DFT results

cubic AsGa, Na interstitial (Na_i), q = +1, defect density 1×10²⁰ cm⁻³, RTA at 300 K, without phonon-carrier scattering by r²SCAN + T-matrix and Boltzmann transport (remark: this method missed its lab check on dopants that give free carriers; the defect's scattering is probably a little low) → frequency below which phonons carry 50% of the heat 1.6 THz, MFP below which phonons contribute 50% of the lattice thermal conductivity 270 nm
the reaction Ti(NH)Cl2* → TiCl2* + NH* on N/Ti-terminated TiN(100) by rev-vdW-DF2 (remark: the barrier may be too low, as DFT didn't follow the whole path) → d_TS(Ti-N), breaking bond 3.30 Å, modulus of the imaginary harmonic frequency of the transition structure on a rigid slab 70 1/cm, net adsorbate charge at the transition state from Bader analysis -0.93 e, ΔZPE‡ (forward) -0.01 eV
tetragonal AlN2Ti (I41/amd, No. 141), Na replacing Ti (NaTi), ordered phase of the alloy by r²SCAN → Na Bader charge 0.81 e, local magnetic moment on Na 0.0 μB, relaxation volume 2.6 Å³, shortest sodium-nitrogen distance 2.18 Å
InGaZnO4 in the amorphous phase, O atom (bonded to 1 Ga and 2 Zn; 3.00 Å from the defect) at an O vacancy holding one H (charge +1; as H on metal; the missing O was bonded to 1 In, 1 Ga and 1 Zn; nearest metals Ga at 1.8 Å, Zn at 2.1 Å, In at 2.4 Å, Zn at 3.0 Å and Ga at 3.5 Å) by r²SCAN (remark: such values missed their lab check; a learned potential made the glass; includes a lasting rearrangement of the glass) → ¹⁷O quadrupolar coupling constant C_Q 4.64 MHz, η (EFG) 0.66
gas-phase dissociation SiH3(NHtBu) → SiH3 + NHtBu by PBE0-D3(BJ)//ωB97X-D3(BJ) (remark: not checked against measurements) → bond dissociation energy at 0 K 3.91 eV
In-Ga-Zn oxide (amorphous, 5:1:6 metal atomic ratio), O atom (bonded to 2 In and 2 Zn at 1.91 to 2.26 Å), pristine, quenched model 2 by LAK on r²SCAN geometries (remark: such values missed their lab check; a learned potential made the glass) → ¹⁷O quadrupolar coupling constant C_Q 2.74 MHz
α-Ga2O3 by PBEsol (partly with r²SCAN force constants) + 3- and 4-phonon and isotope scattering (remark: not checked against measurements) → average phonon scattering rate at 1.5 THz and 300 K 43 ns⁻¹, average phonon scattering rate at 2 THz and 300 K 76 ns⁻¹, average phonon scattering rate at 3 THz and 300 K 200 ns⁻¹, average phonon scattering rate at 4 THz and 300 K 380 ns⁻¹, average phonon scattering rate at 6 THz and 300 K 420 ns⁻¹, average phonon scattering rate at 8 THz and 300 K 940 ns⁻¹
absorbed moisture (a single H2O, molecular or as two -OH groups) in amorphous indium-gallium-zinc oxide with a metal atom ratio of 3:2:1, at a site beside a void where it rests at charge 0 as two hydroxyls, with O bonded to Ga at 1.96 Å, In at 2.11 Å, and O bonded to Ga at 2.01 Å, Zn at 2.15 Å, In at 2.28 Å by HISS (remark: a learned potential made the glass; not checked against measurements, and a related check on crystals missed; one site in one model) → energy change on splitting the molecule into two hydroxyl groups -0.89 eV
sapphire (Al2O3), C replacing Al complexed with C replacing Al (CAl–CAl), lowest-energy configuration for each charge state by HSEsol (remark: not checked against measurements) → relaxation volume at charge +4, Fermi level at the top of the valence band 7.4 Å³, charge-state +4 relaxation volume, Fermi level pinned to the conduction band edge 39.1 Å³
zinc blende GaP (F-43m, No. 216), O replacing P (OP), charge 0, spin 1/2, about C3v symmetry, nucleus: P with 4 Ga at 2.36 to 2.38 Å, 8.03 Å from the atom with the most spin, mean of 6 alike by r²SCAN on HSE06 geometries → local spin population from Voronoi analysis 0.003 electrons
substitutional nitrogen impurity (N_O) in an amorphous oxide of Ga and Zn in the atomic ratio 1:1, O site originally coordinated by Ga (1.79 Å) and two Zn (1.90 and 1.95 Å) by HSE (remark: a learned potential made the glass; not checked against measurements, and a related check on crystals missed; a single hole may be bound too weakly; one site in one model) → acceptor level (0/−) below E_c 0.99 eV, acceptor level (0/−) above E_v 1.86 eV
amorphous gallium-zinc oxide (5:1 Ga:Zn), O atom (bonded to 2 Ga at 1.79 Å), pristine, quenched model 2 by LAK on r²SCAN geometries (remark: such values missed their lab check; a learned potential made the glass) → ¹⁷O quadrupolar coupling constant C_Q -5.06 MHz
otherwise H-covered 4H-SiC(000-1), reaction SiHCl(g) → SiHCl* (addition to dangling bonds; the Si atom bridges the two sites) at two neighbouring top atoms (bare C and bare C), 0.98 nm² cell by r²SCAN+rVV10 (remark: one of the step's bonds has already formed) → ZPE correction to the adsorption energy of the unreacted adsorbed state 0.09 eV
gaseous Hf(tBu)Cl3⁻, doublet, anion of: (tert-butyl)trichlorohafnium by ωB97X-D3(BJ) → integrated spin density on each Cl atom (Hirshfeld partitioning) 0.04
I adatom on free-standing monolayer 2H-WSe2 by HSE (remark: such sites, shapes and spins missed their lab check) → out-of-plane height of I above the monolayer's outer atomic plane in the 0 charge state 2.98 Å, Bader charge of the I atom in charge state 0 -0.20 e, spin magnetic moment per supercell, charge state -1 0.0 μB, shortest I–Se bond length, charge state -1 3.55 Å, out-of-plane height of I above the monolayer's outer atomic plane in the -1 charge state 3.02 Å, Bader charge of the I atom in charge state -1 -0.71 e
α-AlF3(01-12), 5c site, reaction Al(C2H5)2* + F* → Al vacancy + AlF(C2H5)2(g) at a top Al atom (originally bonded to 5 F), in-plane supercell area: 1.92 nm2 by r²SCAN+rVV10 (remark: not checked against measurements) → desorption energy (E_des) of the etch product 2.98 eV
Pca21-phase ZrO2 with aluminum on 6.25% of its cation sites, 1.56% of its O sites vacant to compensate and a further 1.56% vacant without compensation, zero external stress, one Zr30Al2O62 SQS supercell, one domain, index 1 for the long axis and 3 for the polar axis, pointing along P relative to fluorite by GGA-PBEsol (remark: not checked against measurements) → C44 66 GPa, C55 53 GPa, C66 98 GPa
Si (001) (2×1 phase, H-capped elsewhere), gain peak (mostly the symmetric Ge-H stretch of GeH3 bonded to Ge) in the infrared difference spectrum (after less before, reacting groups only, field normal to the surface, 20 cm-1 line width) of the step Ge2H6(g) → GeH3* + GeH3* (at the two atoms of one dimer (bare Ge and bare Ge)), slab model with a cell area of 2.4 nm² by r²SCAN+rVV10 (remark: not checked against measurements; this method's intensities are noisy on Si and Ge, and weak ones by twofold or more; the product may have lower forms) → integrated absorption intensity A gained per cell, as for one IR line of equal height 53 km/mol
Ru(0001) with a quarter monolayer of atomic oxygen adsorbed at hcp hollows in a (2×2) arrangement, C atom (bonded to 3 H and Si; one of 3 alike) of intact adsorbed SiHMe3, surface coverage 0.99 nm⁻² by r²SCAN ΔSCF on r²SCAN+rVV10 geometries (remark: not checked against measurements; at best metastable, as a reacted form is lower) → core-level C 1s binding-energy shift (relative to C bonded to 3 H and Si in gaseous SiHMe3, after adding the adsorbate-free surface's work function) -0.58 eV, initial-state part of the C 1s shift (relative to C bonded to 3 H and Si in gaseous SiHMe3, after adding the adsorbate-free surface's work function) 1.16 eV, final-state (screening) part of the C 1s shift (relative to C bonded to 3 H and Si in gaseous SiHMe3, after adding the adsorbate-free surface's work function) -1.74 eV
gas-phase reaction AuMe(NCMe) → AuMe + MeCN, NCMe: acetonitrile by CCSD(T)//PBE0-D3(BJ) → bond dissociation enthalpy at 298 K 101.1 kJ mol⁻¹
SiFI2* → SiI2* + F* step on the Si-terminated PtSi(011) slab (axes b < a < c) by optB88-vdW//rev-vdW-DF2 (remark: the same calculation in rev-vdW-DF2 missed its lab check) → reaction barrier measured from the adsorbed reactant 0.61 eV
silyl-transfer reaction BBr3 + SiH4 → BBr2SiH3 + HBr in the gas phase by PBE0-D3(BJ)//ωB97X-D3(BJ) (remark: not checked against measurements) → enthalpy barrier at 298 K with respect to the free reactants on the singlet potential energy surface 125.7 kJ mol⁻¹
bare hexagonal La2O3(0001), reaction Hf(NMe2)4 → Hf(NMe2)3* + NMe2* (dissociative adsorption), 1.20 nm² simulation cell by rev-vdW-DF2//r²SCAN+rVV10 (remark: r2SCAN+rVV10 missed its lab check on barriers; the saddle may be that of another motion) → transition-state energy relative to the adsorbed state 0.92 eV, E_TS − E(separated reactants) -1.22 eV, barrier for the reverse reaction 0.04 eV, max(E_j − E_i) over all states i and later states j of the reaction path 0.92 eV
the gas-phase reaction Ta(CH3)3Cl2 → Ta(CH3)3Cl + Cl by CCSD(T)//PBE0-D3(BJ) (remark: not checked against measurements) → heat of reaction, ΔH, at 298 K 424.3 kJ mol⁻¹
amorphous In-Ga-Zn oxide (In:Ga:Zn = 2:3:1), Ga atom (neighbours O at 1.95, 1.97, 1.97, 1.98, 2.02 and 2.07 Å; nearest metal Ga at 2.84 Å; 3.64 Å from the defect) at an O vacancy (charge +2; the missing O was bonded to 1 In and 2 Ga; nearest metals In at 2.1 Å, Ga at 2.3 Å, Ga at 2.5 Å, Ga at 2.6 Å and Ga at 3.5 Å) by LAK ΔSCF on r²SCAN geometries (remark: not checked against measurements; a learned potential made the glass; without the cell's charged background, about 0.2 eV higher per unit of positive charge) → ΔBE(Ga 2p) relative to the Ga mean in the defect-free film -0.36 eV
breakdown of Mo(CH3)Cl3 already adsorbed on molybdenum (110) into MoCl3* and CH3* by rev-vdW-DF2 (remark: further bonds break past the saddle) → d_TS(Mo-C), breaking bond 2.33 Å, modulus of the imaginary harmonic frequency of the transition structure on a rigid slab 75 1/cm, net adsorbate charge at the transition state from Bader analysis -1.51 e, ΔZPE‡ (forward) -0.03 eV
amorphous Ta2O5 with 4.7×10¹⁴ OH/cm², reaction O-H* + Ru(EtCp)2 → O-Ru(EtCp)* + EtCpH (Ru(EtCp)2 = bis(ethylcyclopentadienyl)ruthenium) at a full inhibitor layer of trimethoxy(propyl)silane (bound by Si(nPr)(OMe)3 + H* → SiC5H13O2* + CH4O; 1.6 per nm²), 1.27 nm² periodic slab model by r²SCAN+rVV10 (remark: not checked against measurements; an unconfirmed saddle; one patch of a glass that a learned potential made; the slab has a lower form) → energy of the transition state with respect to the separated reactants 0.76 eV, ΔE‡ (from the adsorbed state) 1.69 eV, E_TS(inhibited) − E_TS(uninhibited), each at its best site 0.63 eV
gas-phase reaction TeCl4⁻ → TeCl3⁻ + Cl by ωB97M-V//ωB97X-D3(BJ) (remark: not checked against measurements) → ΔE_diss(0 K) 1.97 eV
O-adsorbed W(110) (θ = 7.1 O/nm², initially adsorbate-free surface), in-plane supercell area: 0.85 nm2 by r²SCAN+rVV10 (remark: from a provisional projection) → ICOHP_avg,before of retained W–W back bonds for surface W that ends up bonded to 1 added O -2.60 eV, avg. ICOHP (W–W back bonds, intact), after modification, surface W bound to 1 added O -2.42 eV
ring fragment cyclo[CH(SiCl3)CHCHCHCH] adsorbed on the Si-terminated TaSi2(10-12) facet by RPBE//rev-vdW-DF2 (remark: the same calculation in rev-vdW-DF2 missed its lab check) → adsorption energy, with more negative values meaning stronger binding 0.07 eV, formation energy relative to HCl(g), SiH4(g), CH4(g) and H2(g) 4.58 eV
amorphous SiO2 with 4.1×10¹⁴ OH/cm², reaction O-H* + Ru(dmbd)(CO)3 → O-Ru(CO)3(dmbd·H)* (Ru(dmbd)(CO)3 = tricarbonyl(2,3-dimethylbutadiene)ruthenium) at a full inhibitor layer of butylphosphonic acid (bound by BuPO3H2 + OH* → PC4H10O3* + H2O; 3.4 per nm²), less one molecule per cell,, at a gas pressure of 10 Pa, in a 1.45 nm² simulation cell by transition-state theory on HSE06-D3(BJ)//r²SCAN+rVV10 (remark: not checked against measurements; an unconfirmed saddle; one patch of a glass that a learned potential made; the slab has a lower form; with estimated vibrations) → log10 of the first-order rate constant for reaction of the adsorbed species, in s⁻¹, at 250 °C -5.4
an adlayer of Cp on Al/Ir-terminated IrAl(110), 1.02 nm² cell by r²SCAN+rVV10//rev-vdW-DF2 (remark: not checked against measurements; a forced packing, past saturation) → ΔE_f per adsorbate at 4.9 nm^-2 vs. CH4(g) and H2(g), mean 6.58 eV